Calculated properties

* YTi$_{2}$Rh$_{3}$ (space group #123): MACE-MPA-0 (machine-learned potential) lowest optical phonon at the zone centre (negative if imaginary) 60.93 cm⁻¹